Computed values

Task: estimate the RPBE on rescaled rev-vdW-DF2 geometries result for Ru in place of one Si atom 4.1 Å below the Si-terminated NbSi2(10-12) surface (remark: the same calculation in rev-vdW-DF2 missed its lab check on pure metals).
Answer: substitution energy of Ru for Si relative to bulk Ru and bulk Si 1.78 eV

Q: What does DFT-PBEsol give for Ni-substituted polar orthorhombic HfO2 with Ni on 6.25% of cation sites and 3.12% of the O sites vacant to compensate it (σ = 0, single SQS configuration, Hf30Ni2O62) (remark: not checked against measurements)?
A: The mean optical dielectric constant is 5.18.

Task: estimate the rev-vdW-DF2 result for the dissociation of adsorbed CH2CC into adsorbed CHCC and H on W(110).
Answer: TS C···H distance (bond cleavage) 1.43 angstrom, abs(ν_imag) at the TS, rigid slab 1007 1/cm, total net Bader charge of the adsorbed species in the TS geometry -1.83 e and ZPVE correction to the forward barrier height -0.17 eV

Task: estimate the r2SCAN+rVV10 result for one Cl2 molecule in borophosphosilicate glass with three B and two P to 14 Si (modelled as Si28B6P4O75) (at one cell's bottleneck, in a ring of 7 Si, 3 B, 1 P and 11 O atoms, centred 1.73 Å from the nearest atom of the undisturbed glass, closest contact Cl to B 2.62 Å, at the transition state) (remark: the glass is a bond-switching model; bonds of the glass change).
Answer: net AIM charge on the molecule 0.01 e, molecular bond length d 1.957 angstrom, displacement of the most displaced atom of the amorphous host 1.45 angstrom and deformation energy of the glass 1.36 eV